The C_{N} defect in LaNiSiN (space group P4/nmm) (1 in 8) was studied in AM05+U, where its density of states within about 0.4 eV of the Fermi energy equals 0.450 states/eV per atom. Within LDA, the Au_{Mg} defect (10-fold site) in BaMg8Al4 (space group I4/mmm) (1 in 32) is found to have a density of states within about 0.4 eV of the Fermi energy of 0.405 states/eV per atom. The C_{N} defect (site 1 of 4) in GaAl2N2P (space group P3m1) (6.25% C) was studied in PBEsol, where its density of states within about 0.4 eV of the Fermi energy equals 0.065 states/eV per atom. Within OFR2, a neutral Ba vacancy (site 1 of 2) in Ba3ScFe2O9 (space group P-3m1) (30-atom cell) is found to have a density of states within about 0.4 eV of the Fermi energy of 0.300 states/eV per atom, a spin polarization around the Fermi energy of -48.89 %, a net μ_spin per cell of 12.09 Bohr magnetons and a highest spin moment of any atom of 2.231 Bohr magnetons. The Si_{Ge} defect in LaYGeSe (space group R3m) (1 in 7) was studied in HSEsol (remark: doubtful: the average over energy may be far from the value at the Fermi level itself, and can even change the other way), where its density of states within about 0.4 eV of the Fermi energy equals 0.195 states/eV per atom. TiV5 (space group C2/m) was studied in HSE06, where its density of states within about 0.4 eV of the Fermi energy equals 1.093 states/eV per atom. Within rev-vdW-DF2, a neutral Nb-on-Hf antisite in Hf2NbAl (space group P4/mmm) (32-atom cell) is found to have a density of states within about 0.4 eV of the Fermi energy of 0.916 states/eV per atom. Within HSE06, the Va_{Zr}^0 defect in Sc3Zr (space group C2/m) (32-atom cell) is found to have a density of states within about 0.4 eV of the Fermi energy of 1.192 states/eV per atom. Within HSE03, the Gd_{W} defect in alpha-tungsten (1 in 32) (remark: doubtful) is found to have a density of states within about 0.4 eV of the Fermi energy of 0.318 states/eV per atom. CaNi4Sn2 (space group I4/mcm) was studied in r²SCAN+SOC, where its density of states within about 0.4 eV of the Fermi energy equals 0.645 states/eV per atom. The H_{i}^0 defect in Hf2V2C3N (space group Pmmm) (32-atom cell) was studied in MS1, where its density of states within about 0.4 eV of the Fermi energy equals 0.456 states/eV per atom. Be7FeCu8 (space group Cmmm) (middle pair) was studied in HISS, where its density of states within about 0.4 eV of the Fermi energy equals 0.207 states/eV per atom, its spin polarization around the Fermi energy equals -2.72 %, its net μ_spin per cell equals 6.407 Bohr magnetons and its highest spin moment of any atom equals 3.317 Bohr magnetons. The N_{i}^0 defect in Mg7In (space group C2/m) (32-atom cell) was studied in HSE06, where its density of states within about 0.4 eV of the Fermi energy equals 0.348 states/eV per atom. Within r²SCAN+D3(BJ), the Al_{Ga} defect in Ti2GaC (space group R3m) (25% Al) is found to have a density of states within about 0.4 eV of the Fermi energy of 0.372 states/eV per atom. Ti2TaCu6 (space group P6/mmm) was studied in HSE06, where its density of states within about 0.4 eV of the Fermi energy equals 0.414 states/eV per atom. Pt2Ni4Al5Ga (space group Imm2) (middle pair) was studied in MS-PBEl, where its density of states within about 0.4 eV of the Fermi energy equals 0.401 states/eV per atom.